Calculated properties

formula; symmetry; case; method; cleavage energy [J m-2]
MoSSe; P63mc; sheet, 2 layers; PET-OMAD-S+D3(BJ) (machine-learned potential); 0.94
rhombohedral Bi2Se3; R-3m; sheet, 3 layers; PBE+D3(BJ); 0.41
InGaSe2; P-3m1; sheet, 3 layers; LDA; 0.15
MnBiInTe4; R3m; sheet, 2 layers; PBE+D3(BJ); 0.47